Q: What does DD-r2SCAN give for the V_O–N_O center in sapphire (Al2O3) (total spin moment of 0 μB in the +3 charge state and 1 μB in the +2 charge state, with a metastable structure in the +2 charge state) (remark: it has rearranged away from the named sites; a lower electronic state was found; one vibration describes it poorly; such barriers missed their lab check, and real ones can be far lower)?
A: The classical capture barrier from the configuration-coordinate curves (hole capture at charge +2) is 0.45 eV and the Marcus capture barrier (hole capture at charge +2) is 0.22 eV.

Task: estimate the HISS result for the point defect Se_O in monoclinic ZrO2 (P21/c) (at the O site with 3 Zr neighbors (average distance 2.09 Å), spin moment 0 μB in the +2 charge state and 1 μB in the +1 charge state, with the +2 charge state in a metastable structure) (remark: it has rearranged away from the named sites; one charge is never the lowest (negative U); from an extrapolated curve; such barriers missed their lab check, and real ones can be far lower).
Answer: classical capture barrier from the configuration-coordinate curves (electron capture at charge +2) 0.15 eV